DFT results

* L12 MnNi3 in Pm-3m, #221: PBEsol E_form -0.1 eV atom⁻¹
* zinc blende aluminum antimonide(1 1 0) surface, 10.9 Å thick film: RPBE electron affinity χ 4.2 eV [measured: electron affinity 3.65 eV (single crystal, (110) face, photoelectric threshold minus gap)]